Relaxed structures from a DFT study of an adatom of Si on free-standing monolayer MoSi2N4

They can include metastable forms and reference structures, such as a clean host or a free molecule. Learned potentials proposed many of the starting structures, and made any amorphous part.

A slab (Mo36N144Si73, charge -1, net moment 1 μB), relaxed in HSE06:
253
Lattice="17.2989 0 0 -8.6494 14.9813 0 0 0 23" pbc="T T F"
N 1.444 0.831 6.87
N 4.323 0.833 6.887
N 7.205 0.834 6.889
N 10.088 0.834 6.888
N 12.97 0.833 6.886
N 15.85 0.831 6.869
N -0.003 3.336 6.869
N 2.88 3.331 6.89
N 5.763 3.331 6.891
N 8.646 3.331 6.889
N 11.529 3.331 6.888
N 14.413 3.331 6.887
N -1.445 5.829 6.886
N 1.439 5.829 6.888
N 4.322 5.827 6.892
N 7.204 5.828 6.89
N 10.087 5.828 6.889
N 12.971 5.828 6.888
N -2.886 8.325 6.888
N -0.003 8.325 6.888
N 2.881 8.324 6.891
N 5.764 8.325 6.891
N 8.646 8.325 6.89
N 11.529 8.325 6.889
N -4.328 10.822 6.889
N -1.444 10.821 6.888
N 1.439 10.821 6.889
N 4.322 10.821 6.891
N 7.205 10.822 6.892
N 10.088 10.822 6.891
N -5.768 13.318 6.887
N -2.885 13.318 6.888
N -0.003 13.318 6.888
N 2.88 13.318 6.888
N 5.763 13.318 6.888
N 8.647 13.319 6.89
Si -0.003 1.666 7.361
Si 2.878 1.665 7.395
Si 5.762 1.666 7.394
Si 8.646 1.666 7.392
Si 11.531 1.666 7.392
Si 14.415 1.665 7.393
Si -1.442 4.162 7.393
Si 1.436 4.162 7.395
Si 4.319 4.162 7.397
Si 7.204 4.163 7.394
Si 10.089 4.163 7.392
Si 12.973 4.162 7.393
Si -2.885 6.659 7.392
Si -0.003 6.659 7.393
Si 2.879 6.659 7.395
Si 5.762 6.659 7.395
Si 8.646 6.66 7.393
Si 11.53 6.66 7.392
Si -4.327 9.157 7.392
Si -1.444 9.156 7.392
Si 1.439 9.156 7.393
Si 4.322 9.157 7.395
Si 7.205 9.158 7.395
Si 10.088 9.158 7.394
Si -5.769 11.656 7.394
Si -2.886 11.654 7.392
Si -0.003 11.654 7.392
Si 2.881 11.654 7.393
Si 5.764 11.656 7.395
Si 8.647 11.657 7.397
Si -7.21 14.153 7.395
Si -4.328 14.151 7.392
Si -1.445 14.151 7.392
Si 1.439 14.151 7.392
Si 4.323 14.151 7.393
Si 7.205 14.153 7.395
N -0.003 1.666 9.082
N 2.879 1.661 9.123
N 5.761 1.667 9.125
N 8.646 1.666 9.123
N 11.531 1.666 9.123
N 14.415 1.662 9.121
N -1.439 4.163 9.121
N 1.433 4.163 9.123
N 4.319 4.161 9.128
N 7.204 4.163 9.125
N 10.088 4.163 9.124
N 12.972 4.163 9.123
N -2.885 6.659 9.123
N -0.003 6.66 9.123
N 2.879 6.657 9.126
N 5.762 6.66 9.126
N 8.646 6.661 9.125
N 11.529 6.66 9.124
N -4.327 9.157 9.123
N -1.444 9.157 9.123
N 1.439 9.157 9.125
N 4.322 9.157 9.126
N 7.205 9.158 9.126
N 10.087 9.158 9.125
N -5.77 11.655 9.125
N -2.885 11.653 9.124
N -0.002 11.653 9.124
N 2.88 11.654 9.125
N 5.765 11.656 9.126
N 8.647 11.657 9.128
N -4.326 14.15 9.123
N -7.207 14.155 9.123
N -1.444 14.15 9.124
N 1.439 14.15 9.123
N 4.322 14.15 9.123
N 7.202 14.156 9.123
Mo -0.003 0.034 10.347
Mo -1.418 2.483 10.346
Mo 1.411 2.483 10.347
Mo 2.88 0.002 10.355
Mo 5.764 0.001 10.355
Mo 8.647 0.001 10.355
Mo 11.531 0.002 10.354
Mo 14.415 0.004 10.356
Mo 4.317 2.497 10.359
Mo 7.204 2.498 10.355
Mo 10.089 2.498 10.354
Mo 12.976 2.499 10.354
Mo -0.004 4.993 10.356
Mo 2.876 4.99 10.36
Mo 5.761 4.994 10.357
Mo 8.646 4.995 10.355
Mo 11.531 4.995 10.355
Mo 14.415 4.991 10.354
Mo -4.327 7.491 10.354
Mo -1.444 7.491 10.354
Mo 1.438 7.491 10.356
Mo 4.32 7.491 10.357
Mo 7.204 7.493 10.357
Mo 10.088 7.493 10.355
Mo -5.769 9.99 10.355
Mo -2.885 9.989 10.355
Mo -0.003 9.989 10.355
Mo 2.88 9.989 10.356
Mo 5.763 9.991 10.357
Mo 8.646 9.992 10.357
Mo -7.212 12.491 10.359
Mo -4.327 12.486 10.355
Mo -1.444 12.486 10.355
Mo 1.439 12.486 10.355
Mo 4.323 12.487 10.356
Mo 7.207 12.493 10.36
N 0 1.665 11.518
N 2.86 1.656 11.593
N 5.765 1.666 11.586
N 8.648 1.666 11.585
N 11.53 1.667 11.584
N 14.427 1.663 11.588
N 1.421 4.149 11.595
N -1.435 4.152 11.588
N 4.319 4.161 11.589
N 7.205 4.163 11.587
N 10.088 4.163 11.585
N 12.974 4.162 11.585
N -2.887 6.659 11.584
N -0.004 6.661 11.585
N 2.879 6.659 11.587
N 5.762 6.66 11.588
N 8.646 6.66 11.587
N 11.53 6.66 11.585
N -4.327 9.156 11.585
N -1.444 9.156 11.586
N 1.438 9.157 11.587
N 4.321 9.157 11.587
N 7.204 9.158 11.588
N 10.088 9.157 11.587
N -5.768 11.652 11.586
N -2.885 11.653 11.586
N -0.002 11.653 11.587
N 2.88 11.654 11.587
N 5.764 11.656 11.587
N 8.647 11.658 11.589
N -4.325 14.149 11.585
N -7.212 14.173 11.593
N -1.443 14.15 11.586
N 1.439 14.151 11.586
N 4.321 14.151 11.585
N 7.209 14.173 11.595
Si 2.882 1.667 13.314
Si 5.766 1.665 13.319
Si 8.65 1.666 13.318
Si 11.536 1.666 13.316
Si 14.433 1.668 13.314
Si -1.436 4.144 13.314
Si 1.415 4.135 13.325
Si 4.314 4.16 13.322
Si 7.203 4.162 13.319
Si 10.09 4.163 13.318
Si 12.976 4.161 13.318
Si -2.883 6.655 13.316
Si -0.003 6.651 13.32
Si 2.874 6.653 13.32
Si 5.76 6.659 13.321
Si 8.646 6.66 13.319
Si 11.531 6.659 13.318
Si -4.326 9.155 13.318
Si -1.443 9.153 13.319
Si 1.439 9.154 13.32
Si 4.321 9.157 13.321
Si 7.204 9.16 13.321
Si 10.088 9.159 13.319
Si -5.767 11.652 13.319
Si -2.884 11.652 13.319
Si -0.001 11.653 13.32
Si 2.883 11.655 13.32
Si 5.767 11.663 13.32
Si 8.646 11.662 13.322
Si -7.211 14.149 13.314
Si -4.327 14.15 13.319
Si -1.442 14.15 13.319
Si 1.443 14.151 13.319
Si 4.329 14.156 13.32
Si 7.218 14.185 13.325
N 4.332 0.834 13.814
N 7.21 0.833 13.82
N 10.091 0.835 13.819
N 12.973 0.839 13.812
N 2.876 3.326 13.821
N 5.763 3.331 13.82
N 8.647 3.331 13.819
N 11.53 3.332 13.818
N 14.413 3.331 13.823
N -1.448 5.824 13.812
N 1.437 5.819 13.815
N 4.32 5.826 13.821
N 7.204 5.828 13.821
N 10.088 5.828 13.82
N 12.971 5.827 13.818
N -2.885 8.322 13.819
N -0.002 8.321 13.82
N 2.88 8.322 13.821
N 5.763 8.325 13.821
N 8.646 8.325 13.821
N 11.53 8.324 13.819
N -4.325 10.818 13.82
N -1.442 10.819 13.82
N 1.441 10.82 13.821
N 4.324 10.823 13.821
N 7.206 10.824 13.821
N 10.088 10.822 13.82
N -5.764 13.31 13.814
N -2.883 13.317 13.82
N 0 13.318 13.82
N 2.884 13.319 13.82
N 5.77 13.324 13.815
N 8.649 13.325 13.821
N 1.503 0.797 13.945
N 15.82 0.833 13.909
N -0.019 3.361 13.909
Si -0.037 1.686 14.441
Si 1.283 0.924 16.131

A slab (Mo36N144Si73, charge -1, net moment 3 μB), relaxed in HSE06:
253
Lattice="17.2989 0 0 -8.6494 14.9813 0 0 0 23" pbc="T T F"
N 1.442 0.832 6.946
N 4.324 0.833 6.943
N 7.207 0.833 6.941
N 10.091 0.833 6.939
N 12.975 0.833 6.941
N 15.858 0.833 6.943
N 0 3.328 6.943
N 2.883 3.328 6.943
N 5.766 3.329 6.94
N 8.649 3.329 6.939
N 11.533 3.329 6.939
N 14.416 3.329 6.94
N -1.442 5.825 6.941
N 1.442 5.825 6.941
N 4.325 5.825 6.941
N 7.208 5.826 6.939
N 10.091 5.826 6.938
N 12.974 5.826 6.939
N -2.883 8.323 6.939
N 0 8.322 6.939
N 2.883 8.323 6.939
N 5.766 8.323 6.939
N 8.65 8.323 6.939
N 11.532 8.323 6.939
N -4.325 10.82 6.941
N -1.442 10.82 6.939
N 1.442 10.82 6.939
N 4.325 10.82 6.939
N 7.208 10.82 6.941
N 10.091 10.82 6.94
N -5.767 13.317 6.943
N -2.884 13.317 6.941
N 0 13.317 6.939
N 2.883 13.317 6.939
N 5.767 13.317 6.941
N 8.65 13.317 6.943
Si 5.766 1.665 7.447
Si 8.649 1.665 7.445
Si 11.533 1.665 7.445
Si 14.416 1.665 7.447
Si -1.442 4.161 7.447
Si 1.442 4.161 7.447
Si 4.325 4.161 7.447
Si 7.208 4.162 7.444
Si 10.091 4.162 7.444
Si 12.974 4.161 7.444
Si -2.883 6.658 7.445
Si 0 6.658 7.445
Si 2.883 6.658 7.446
Si 5.766 6.658 7.445
Si 8.649 6.658 7.444
Si 11.533 6.658 7.444
Si -4.325 9.155 7.445
Si -1.442 9.155 7.445
Si 1.442 9.155 7.445
Si 4.325 9.155 7.445
Si 7.208 9.155 7.445
Si 10.091 9.155 7.444
Si -5.767 11.652 7.447
Si -2.883 11.652 7.445
Si 0 11.652 7.445
Si 2.883 11.652 7.445
Si 5.767 11.652 7.446
Si 8.65 11.652 7.447
Si -4.325 14.149 7.447
Si -1.442 14.149 7.446
Si 1.442 14.149 7.445
Si 4.325 14.149 7.446
Si 7.208 14.149 7.447
Si 0 1.665 7.451
Si 2.883 1.665 7.451
Si -7.208 14.149 7.451
N -0.001 1.663 9.182
N 2.885 1.664 9.182
N 5.764 1.667 9.178
N 8.648 1.663 9.175
N 11.534 1.665 9.175
N 14.417 1.667 9.178
N -1.44 4.16 9.178
N 1.441 4.162 9.178
N 4.324 4.158 9.178
N 7.21 4.161 9.175
N 10.09 4.163 9.174
N 12.973 4.16 9.175
N -2.884 6.66 9.175
N -0.001 6.657 9.176
N 2.885 6.658 9.176
N 5.766 6.66 9.175
N 8.649 6.657 9.174
N 11.534 6.658 9.174
N -4.326 9.154 9.175
N -1.44 9.155 9.175
N 1.441 9.157 9.175
N 4.324 9.154 9.175
N 7.21 9.155 9.175
N 10.09 9.157 9.175
N -5.766 11.653 9.178
N -2.884 11.654 9.176
N -0.001 11.651 9.175
N 2.885 11.652 9.175
N 5.766 11.654 9.176
N 8.65 11.652 9.178
N -4.327 14.148 9.178
N -1.44 14.149 9.176
N 4.324 14.148 9.176
N 7.211 14.15 9.178
N -7.209 14.151 9.182
N 1.441 14.151 9.175
Mo -0.001 0 10.41
Mo 2.884 0 10.41
Mo 5.767 0 10.406
Mo 8.65 0 10.405
Mo 11.532 0 10.405
Mo 14.415 0 10.406
Mo -1.441 2.497 10.411
Mo 1.442 2.498 10.41
Mo 4.324 2.497 10.411
Mo 7.208 2.497 10.405
Mo 10.091 2.497 10.404
Mo 12.974 2.497 10.405
Mo -2.884 4.994 10.405
Mo -0.001 4.994 10.406
Mo 2.884 4.994 10.406
Mo 5.767 4.994 10.405
Mo 8.65 4.994 10.404
Mo 11.532 4.994 10.404
Mo -4.325 7.491 10.404
Mo -1.442 7.491 10.405
Mo 1.442 7.491 10.405
Mo 4.325 7.491 10.405
Mo 7.208 7.491 10.404
Mo 10.091 7.49 10.404
Mo -5.766 9.987 10.405
Mo -2.883 9.987 10.405
Mo 0 9.988 10.405
Mo 2.883 9.988 10.405
Mo 5.766 9.987 10.405
Mo 8.65 9.987 10.405
Mo -7.208 12.485 10.411
Mo -4.325 12.484 10.406
Mo -1.441 12.484 10.405
Mo 1.442 12.484 10.405
Mo 4.325 12.484 10.405
Mo 7.208 12.484 10.406
N 0.007 1.658 11.647
N 2.877 1.66 11.647
N 5.768 1.667 11.635
N 8.649 1.663 11.634
N 11.534 1.665 11.634
N 14.412 1.667 11.635
N -1.442 4.164 11.635
N 1.441 4.165 11.635
N 4.326 4.162 11.635
N 7.211 4.162 11.634
N 10.09 4.163 11.633
N 12.972 4.161 11.634
N -2.885 6.66 11.634
N -0.001 6.658 11.635
N 2.885 6.659 11.635
N 5.766 6.66 11.634
N 8.649 6.657 11.633
N 11.534 6.658 11.633
N -4.326 9.153 11.634
N -1.44 9.155 11.634
N 1.441 9.157 11.634
N 4.324 9.154 11.634
N 7.21 9.154 11.634
N 10.09 9.156 11.634
N -5.763 11.649 11.635
N 8.647 11.648 11.635
N -2.884 11.653 11.635
N -0.001 11.651 11.634
N 2.885 11.652 11.634
N 5.765 11.653 11.635
N -4.324 14.146 11.635
N -1.439 14.149 11.635
N 4.323 14.148 11.635
N 7.208 14.148 11.635
N -7.209 14.16 11.647
N 1.441 14.151 11.634
Si -0.027 1.68 13.371
Si 2.91 1.68 13.371
Si 5.774 1.666 13.366
Si 8.651 1.665 13.365
Si 11.531 1.665 13.365
Si 14.408 1.666 13.366
Si -1.446 4.167 13.366
Si 1.441 4.167 13.365
Si 4.329 4.167 13.366
Si 7.21 4.162 13.365
Si 10.091 4.162 13.364
Si 12.973 4.162 13.365
Si -2.884 6.66 13.365
Si 0 6.66 13.366
Si 2.884 6.66 13.366
Si 5.767 6.66 13.365
Si 8.65 6.658 13.364
Si 11.532 6.658 13.364
Si -4.324 9.154 13.365
Si -1.441 9.155 13.365
Si 1.442 9.156 13.365
Si 4.324 9.155 13.365
Si 7.207 9.154 13.365
Si 10.091 9.153 13.365
Si -5.763 11.645 13.366
Si 8.647 11.645 13.366
Si -2.882 11.651 13.366
Si 0 11.652 13.365
Si 2.883 11.652 13.365
Si 5.765 11.651 13.366
Si -7.208 14.119 13.371
Si -4.32 14.146 13.365
Si -1.44 14.148 13.366
Si 1.442 14.149 13.365
Si 4.323 14.148 13.366
Si 7.203 14.146 13.365
N 1.442 0.832 13.923
N 4.333 0.83 13.865
N 7.211 0.832 13.87
N 10.091 0.832 13.869
N 12.971 0.832 13.87
N 15.849 0.831 13.865
N -0.003 3.338 13.865
N 2.886 3.337 13.865
N 5.768 3.33 13.869
N 8.65 3.329 13.869
N 11.532 3.329 13.869
N 14.414 3.33 13.869
N -1.443 5.829 13.87
N 1.442 5.829 13.87
N 4.326 5.829 13.87
N 7.208 5.827 13.869
N 10.091 5.826 13.869
N 12.974 5.826 13.869
N -2.883 8.323 13.869
N 0 8.324 13.87
N 2.883 8.324 13.87
N 5.766 8.323 13.869
N 8.649 8.322 13.869
N 11.533 8.322 13.869
N -4.322 10.817 13.87
N -1.441 10.819 13.87
N 1.442 10.82 13.87
N 4.324 10.819 13.87
N 7.205 10.817 13.87
N 10.091 10.818 13.869
N -5.761 13.31 13.865
N -2.88 13.315 13.87
N 0.001 13.316 13.87
N 2.882 13.316 13.87
N 5.764 13.315 13.869
N 8.644 13.31 13.865
Si 1.442 0.833 16.062

A slab (Mo36N144Si73, charge -2), relaxed in HSE06:
253
Lattice="17.2989 0 0 -8.6494 14.9813 0 0 0 23" pbc="T T F"
N 1.45 0.827 6.517
N 4.328 0.83 6.538
N 7.21 0.831 6.538
N 10.093 0.831 6.537
N 12.975 0.83 6.535
N 15.855 0.827 6.516
N 0.003 3.334 6.516
N 2.885 3.327 6.54
N 5.767 3.328 6.54
N 8.651 3.328 6.538
N 11.535 3.328 6.537
N 14.418 3.328 6.536
N -1.439 5.827 6.535
N 1.444 5.826 6.538
N 4.327 5.824 6.541
N 7.21 5.825 6.538
N 10.093 5.825 6.537
N 12.977 5.825 6.537
N -2.881 8.322 6.537
N 0.003 8.322 6.538
N 2.886 8.321 6.54
N 5.769 8.322 6.539
N 8.651 8.322 6.538
N 11.535 8.322 6.538
N -4.323 10.819 6.538
N -1.439 10.819 6.538
N 1.444 10.818 6.538
N 4.328 10.818 6.54
N 7.211 10.819 6.541
N 10.093 10.82 6.54
N -5.763 13.315 6.538
N -2.88 13.315 6.538
N 0.002 13.315 6.538
N 2.885 13.315 6.538
N 5.768 13.315 6.537
N 8.652 13.316 6.54
Si 0.003 1.663 7.015
Si 8.652 1.663 7.048
Si 11.537 1.662 7.049
Si 7.208 4.159 7.05
Si 10.094 4.159 7.048
Si 12.98 4.158 7.05
Si -2.879 6.656 7.049
Si 8.651 6.657 7.048
Si 11.536 6.657 7.048
Si -4.322 9.154 7.048
Si -1.439 9.153 7.049
Si 10.093 9.156 7.05
Si -2.881 11.651 7.049
Si 0.003 11.651 7.049
Si -1.44 14.148 7.049
Si 1.445 14.148 7.049
Si 2.883 1.661 7.055
Si 5.766 1.662 7.052
Si 14.421 1.661 7.05
Si -1.436 4.159 7.05
Si 1.441 4.158 7.054
Si 4.323 4.158 7.055
Si 0.002 6.655 7.051
Si 2.883 6.655 7.053
Si 5.767 6.656 7.05
Si 1.444 9.153 7.05
Si 4.327 9.154 7.051
Si 7.21 9.156 7.05
Si -5.764 11.653 7.052
Si 2.886 11.651 7.05
Si 5.769 11.654 7.053
Si 8.652 11.655 7.055
Si -4.324 14.148 7.052
Si 4.329 14.148 7.051
Si -7.205 14.151 7.055
Si 7.211 14.151 7.054
N 0.004 1.663 8.729
N 2.884 1.658 8.778
N 5.766 1.663 8.779
N 8.652 1.662 8.776
N 11.536 1.662 8.776
N 14.42 1.658 8.773
N -1.434 4.161 8.773
N 1.439 4.16 8.778
N 4.324 4.158 8.782
N 7.209 4.16 8.777
N 10.094 4.16 8.776
N 12.978 4.159 8.777
N -2.879 6.656 8.776
N 0.003 6.657 8.778
N 2.883 6.654 8.78
N 5.767 6.657 8.778
N 8.651 6.657 8.776
N 11.535 6.657 8.776
N -4.322 9.154 8.776
N -1.439 9.154 8.777
N 1.444 9.154 8.778
N 4.326 9.154 8.779
N 7.21 9.155 8.778
N 10.093 9.155 8.777
N -5.765 11.653 8.779
N -2.88 11.651 8.777
N 0.003 11.651 8.777
N 2.885 11.651 8.778
N 5.77 11.654 8.78
N 8.651 11.655 8.782
N -4.322 14.147 8.779
N -1.439 14.147 8.777
N 1.444 14.147 8.777
N 4.327 14.148 8.778
N -7.202 14.152 8.778
N 7.208 14.152 8.778
Mo 0.003 0.032 10.002
Mo 2.882 0 10.016
Mo 11.537 -0.001 10.009
Mo 14.423 0.002 10.014
Mo -1.411 2.479 9.997
Mo 1.416 2.479 10.002
Mo 4.321 2.494 10.014
Mo 7.209 2.495 10.008
Mo 10.095 2.495 10.007
Mo 12.982 2.494 10.009
Mo -2.877 4.988 10.009
Mo 0.002 4.987 10.014
Mo 2.88 4.986 10.016
Mo 5.766 4.991 10.01
Mo 8.652 4.992 10.008
Mo 11.537 4.991 10.008
Mo -4.321 7.488 10.007
Mo -1.439 7.487 10.009
Mo 1.443 7.487 10.011
Mo 4.325 7.488 10.01
Mo 7.209 7.49 10.009
Mo 10.094 7.49 10.008
Mo -5.764 9.988 10.008
Mo -2.88 9.986 10.009
Mo 0.003 9.986 10.009
Mo 2.885 9.986 10.01
Mo 5.769 9.989 10.01
Mo 8.652 9.99 10.01
Mo -7.207 12.489 10.014
Mo -4.323 12.484 10.01
Mo -1.439 12.483 10.009
Mo 1.444 12.483 10.009
Mo 4.328 12.485 10.011
Mo 7.212 12.491 10.016
Mo -2.882 14.98 10.01
Mo 0.003 14.98 10.009
N 0.002 1.663 11.154
N 5.77 1.663 11.24
N 8.653 1.663 11.238
N 11.535 1.664 11.237
N 14.434 1.661 11.245
N -1.429 4.147 11.245
N 4.325 4.158 11.242
N 7.21 4.16 11.239
N 10.094 4.16 11.238
N 12.979 4.158 11.238
N -2.882 6.657 11.237
N 0.001 6.658 11.24
N 2.885 6.657 11.241
N 5.768 6.657 11.24
N 8.652 6.657 11.238
N 11.536 6.657 11.238
N -4.322 9.153 11.238
N -1.439 9.154 11.24
N 1.444 9.154 11.241
N 4.327 9.154 11.24
N 7.21 9.154 11.24
N 10.094 9.154 11.239
N -5.763 11.649 11.24
N -2.88 11.65 11.24
N 0.003 11.65 11.24
N 2.885 11.651 11.241
N 5.768 11.652 11.241
N 8.652 11.653 11.242
N -4.32 14.146 11.241
N -1.438 14.147 11.24
N 1.444 14.148 11.24
N 4.326 14.148 11.24
N 2.868 1.656 11.254
N 1.426 4.145 11.256
N -7.208 14.166 11.254
N 7.214 14.171 11.256
Si 2.848 1.658 12.994
Si 5.76 1.661 12.974
Si 8.654 1.662 12.972
Si 11.549 1.662 12.971
Si 14.469 1.658 12.983
Si -1.409 4.118 12.983
Si 1.406 4.115 13.001
Si 4.312 4.152 12.978
Si 7.206 4.158 12.972
Si 10.097 4.158 12.971
Si 12.99 4.152 12.973
Si -2.872 6.646 12.971
Si 0.002 6.64 12.978
Si 2.876 6.645 12.976
Si 5.764 6.654 12.973
Si 8.651 6.657 12.971
Si 11.539 6.655 12.971
Si -1.438 9.148 12.973
Si 1.444 9.149 12.975
Si -4.321 9.153 12.972
Si 4.326 9.154 12.974
Si 7.21 9.159 12.973
Si 10.093 9.159 12.972
Si 0.004 11.65 12.974
Si -5.766 11.659 12.974
Si -2.882 11.652 12.974
Si 2.89 11.653 12.975
Si 5.774 11.666 12.976
Si 8.651 11.668 12.978
Si -1.441 14.148 12.974
Si 1.449 14.149 12.973
Si -7.22 14.183 12.994
Si -4.331 14.152 12.978
Si 4.341 14.156 12.978
Si 7.231 14.203 13.001
N 4.329 0.833 13.468
N 7.212 0.832 13.474
N 10.097 0.833 13.473
N 12.983 0.837 13.465
N 2.882 3.325 13.475
N 5.767 3.328 13.473
N 8.652 3.328 13.473
N 11.537 3.329 13.472
N 14.42 3.327 13.479
N -1.441 5.815 13.465
N 1.442 5.815 13.469
N 4.326 5.823 13.474
N 7.21 5.825 13.473
N 10.094 5.825 13.473
N 12.977 5.823 13.472
N -2.881 8.318 13.473
N 0.002 8.317 13.475
N 2.886 8.318 13.475
N 5.769 8.321 13.474
N 8.652 8.322 13.473
N 11.535 8.321 13.473
N -4.322 10.816 13.474
N -1.438 10.817 13.475
N 1.446 10.817 13.476
N 4.33 10.82 13.475
N 7.212 10.82 13.474
N 10.093 10.82 13.473
N -5.765 13.313 13.468
N -2.88 13.315 13.475
N 0.004 13.315 13.475
N 2.889 13.317 13.475
N 5.776 13.321 13.47
N 8.652 13.319 13.475
N 1.477 0.812 13.586
N 15.85 0.84 13.573
N -0.01 3.332 13.573
Si 0.029 1.648 14.279
Si 0.579 1.343 16.484
